DFT results

[DFT-r2SCAN] layered hexagonal (held flat) ZnO with In on 12.5% of the cation sites and compensating vacancies on 6.25% of the cation sites, stress-free, one quasi-random Zn39In6O48 cell (remark: not checked against measurements): lattice constant a = 3.449 Å, lattice constant c = 4.541 Å
[DFT (LDA)] B1-phase Zn0.67Mg0.33O with La occupying 4.17% of the cation sites and 2.08% of the cation sites vacant for charge compensation, fully relaxed Zn29Mg16La2O48 supercell, one special quasi-random structure (remark: not checked against measurements): lattice constant a = 4.250 Å
[DFT (LDA)] wurtzite ZnO with Mn on 33.3% of the cation sites, stress-free, one quasi-random Zn32Mn16O48 cell (remark: not checked against measurements; an electronic state is unsure): lattice constant a = 3.221 Å, lattice constant c = 5.216 Å
[DFT (LDA)] rock salt GaN with As on 2.08% of the anion sites, no external stress, supercell composition Ga48N47As (remark: not checked against measurements): lattice constant a = 4.212 Å
[DFT-PBEsol] rutile TiO2 with 1 Mg_Ti and 1 V_O per 8-f.u. cell, lowest-energy config. found, (110) film strained to match IrO2, s.g. Cm, ideal rutile axes a ≤ b (remark: not checked against measurements; for one orientation of the dopants; the film keeps a shear from its dopants' order; its symmetry isn't settled): lattice constant a = 4.495 Å, lattice constant b = 4.495 Å, lattice constant c = 3.155 Å
[DFT-PBEsol] rs-Al0.67Sc0.33N doped with 4.17 cation% Zn and 4.17 anion% O, fully relaxed Al30Sc16Zn2N46O2 supercell, one special quasi-random structure (remark: not checked against measurements): lattice constant a = 4.222 Å
[r2SCAN+rVV10] In-substituted SrHfO3 perovskite (2 In replacing Hf, 1 O vacancy, 8-f.u. cell), lowest-energy ordering sampled, stress-free Pm structure, pseudocubic axes labeled so that a ≤ b ≤ c (remark: not checked against measurements): lattice constant a = 4.077 Å, lattice constant b = 4.082 Å, lattice constant c = 4.090 Å, volume per formula unit = 68.06 Å³, mean bond angle at the anions that join octahedra = 156.6 degrees, largest deviation of a cell angle from 90° = 0.3 degrees
[DFT (LDA)] wurtzite ZnS alloyed with Ca at 8.33% of the cation sites, fully relaxed Zn44Ca4S48 supercell, one special quasi-random structure (remark: not checked against measurements): lattice constant a = 3.800 Å, lattice constant c = 6.166 Å
[RPBE] Pd3Be [Cmcm]: lattice constant a = 2.9274 Å, lattice constant b = 9.6866 Å, lattice constant c = 7.7552 Å
[DFT-PBEsol] rock salt-type AlN:Sr,Ti (4.17% Sr, 4.17% Ti, relative to all cations), fully relaxed Al44Sr2Ti2N48 supercell, one special quasi-random structure (remark: not checked against measurements): lattice constant a = 4.117 Å
[r2SCAN+rVV10] Mg-doped rock-salt CaO (4 Mg replacing Ca in 16 formula units), solid solution modeled by a single SQS, zero applied stress, Cm space group, a ≤ b ≤ c in pseudocubic notation (remark: not checked against measurements): lattice constant a = 4.642 Å, lattice constant b = 4.642 Å, lattice constant c = 4.671 Å, volume per formula unit = 25.17 Å³, largest deviation of a cell angle from 90° = 0.1 degrees
[DFT-r2SCAN] rock salt-type Al0.75Sc0.25N:Ca,Si (4.17% Ca, 4.17% Si, relative to all cations), fully relaxed Al32Sc12Si2Ca2N48 supercell, one special quasi-random structure (remark: not checked against measurements): lattice constant a = 4.206 Å
[DFT (LDA)] rutile-phase TiO2 containing 1 Lu in place of Ti and 1 F in place of O per 16 formula units, most stable of the configurations tested, unstressed, monoclinic Cm, axes as in ideal rutile with a ≤ b (remark: not checked against measurements; the rutile cell can't hold a distortion that may lower it): lattice constant a = 4.576 Å, lattice constant b = 4.576 Å, lattice constant c = 2.946 Å, volume per formula unit = 30.85 Å³, largest deviation of a cell angle from 90° = 0.2 degrees
[r2SCAN+rVV10] AlN, layered hexagonal, buckling suppressed by constraint, cation-site dopants Be (8.33%) and Ge (8.33%), fully relaxed Al40Be4Ge4N48 supercell, one special quasi-random structure (remark: not checked against measurements): lattice constant a = 3.250 Å, lattice constant c = 4.215 Å
[DFT-r2SCAN] polar Pca2₁ phase of HfO2 with 3.12 cat.% Ba and 3.12 cat.% W, fully relaxed Hf30BaWO64 supercell, one special quasi-random structure (remark: not checked against measurements): lattice constant a = 5.277 Å, lattice constant b = 5.057 Å, lattice constant c = 5.088 Å
[DFT-r2SCAN] AlN, layered hexagonal, buckling suppressed by constraint, cation-site dopants In (8.33%) and Gd (8.33%), fully relaxed Al40In4Gd4N48 supercell, one special quasi-random structure (remark: not checked against measurements): lattice constant a = 3.387 Å, lattice constant c = 4.372 Å
[DFT-PBEsol] Na-Al codoped zincblende ZnO with 8.33% and 8.33% of the cations replaced, respectively, fully relaxed Zn40Na4Al4O48 supercell, one special quasi-random structure (remark: not checked against measurements): lattice constant a = 4.559 Å
[DFT (LDA)] Pca2₁ Hf0.5Zr0.5O2 with 6.25% Y on cation sites and 3.12% Cl on anion sites, fully relaxed Hf15Zr15Y2O62Cl2 supercell, one special quasi-random structure (remark: not checked against measurements): lattice constant a = 5.242 Å, lattice constant b = 5.047 Å, lattice constant c = 5.050 Å
[DFT-r2SCAN] GaN, layered hexagonal, buckling suppressed by constraint, cation-site dopants Mg (16.7%) and Si (16.7%), epitaxially strained to the (0001) plane of the wurtzite phase at 0% biaxial strain, single Ga32Mg8Si8N48 SQS (remark: not checked against measurements): lattice constant a = 3.171 Å, lattice constant c = 4.974 Å
[DFT-r2SCAN] rock salt GaN with Li on 12.5% of the cation sites and Si on 25% of the cation sites, stress-free, one quasi-random Ga30Si12Li6N48 cell (remark: not checked against measurements): lattice constant a = 4.163 Å
[DFT-PBEsol] GaN, layered hexagonal, buckling suppressed by constraint, cation-site dopants Mg (16.7%) and Ti (16.7%), epitaxially strained to the (0001) plane of the wurtzite phase at -2% biaxial strain, single Ga32Mg8Ti8N48 SQS (remark: not checked against measurements): lattice constant a = 3.168 Å, lattice constant c = 5.080 Å
[DFT-r2SCAN] N,F-codoped polar orthorhombic Hf0.5Zr0.5O2 (Pca2_1) with N on 3.12% and F on 3.12% of the anion sites, fully relaxed Hf16Zr16O60N2F2 supercell, one special quasi-random structure (remark: not checked against measurements): lattice constant a = 5.267 Å, lattice constant b = 5.058 Å, lattice constant c = 5.094 Å
[DFT (LDA)] rock salt Al0.67Sc0.33N with Ca on 2.08% of the cation sites and Si on 2.08% of the cation sites, stress-free, one quasi-random Al30Sc16SiCaN48 cell (remark: not checked against measurements): lattice constant a = 4.190 Å
[DFT-HSE06] ferroelectric orthorhombic phase of ZrO2 with 12.5% Ce on cation sites, the dopants filling neighbouring cation layers perpendicular to [100] one after another, no external stress, supercell composition Zr28Ce4O64 (remark: not checked against measurements): lattice constant a = 5.308 Å, lattice constant b = 5.107 Å, lattice constant c = 5.130 Å
[r2SCAN+rVV10] GdScO3 perovskite, film orientation: (111), biaxial strain: +2%, SG: P21/c, axes: pseudocubic, a ≤ b ≤ c (remark: not checked against measurements): lattice constant a = 3.944 Å, lattice constant b = 3.944 Å, lattice constant c = 4.024 Å, volume per formula unit = 62.52 Å³, mean bond angle at the anions that join octahedra = 141.1 degrees, largest deviation of a cell angle from 90° = 2.5 degrees
[DFT-r2SCAN] ZrO2:Ca (Pca2₁, 6.25% cation-site substitution, 3.12% of O sites vacant for charge balance), (001) film, +2% biaxial strain, one Zr30Ca2O62 SQS (remark: not checked against measurements; the polar phase is strongly distorted): lattice constant a = 5.344 Å, lattice constant b = 5.203 Å, lattice constant c = 5.089 Å
[r2SCAN+rVV10] Na-substituted CaTiO3 perovskite (2 Na replacing Ca, 1 O vacancy, 8-f.u. cell), zero-stress geometry in P1, lowest-energy atomic arrangement found, axes chosen so that a_pc ≤ b_pc ≤ c_pc (remark: not checked against measurements): lattice constant a = 3.792 Å, lattice constant b = 3.809 Å, lattice constant c = 3.837 Å, volume per formula unit = 55.41 Å³
[RPBE] TaAl3 [I4/mmm], D0₂₂ structure, at a hydrostatic pressure of 8 GPa: lattice constant a = 3.811 Å, lattice constant c = 8.444 Å
[DFT (LDA)] perovskite BaTiO3 with 1 In for Ti and 1 Ta for Ti in 8 formula units, lowest arrangement found, stress-free, space group Cm, pseudocubic axes a ≤ b ≤ c (remark: not checked against measurements): lattice constant a = 3.977 Å, lattice constant b = 3.977 Å, lattice constant c = 4.027 Å, volume per formula unit = 63.70 Å³, mean bond angle at the anions that join octahedra = 174.3 degrees, largest deviation of a cell angle from 90° = 0.1 degrees
[DFT-PBEsol] wurtzite ZnO:Na (8.33% of cation sites) with compensating O vacancies (4.17% of O sites), fully relaxed Zn44Na4O46 supercell, one special quasi-random structure (remark: not checked against measurements): lattice constant a = 3.263 Å, lattice constant c = 5.256 Å
[r2SCAN+rVV10] Pca2₁ ZrO2 with 3.12% Y on cation sites and 1.56% Cl on anion sites, fully relaxed Zr31YO63Cl supercell, one special quasi-random structure (remark: not checked against measurements): lattice constant a = 5.294 Å, lattice constant b = 5.087 Å, lattice constant c = 5.102 Å
[DFT-r2SCAN] Sn [I4_1/amd], white-tin-type structure: lattice constant a = 5.887 Å, lattice constant c = 3.192 Å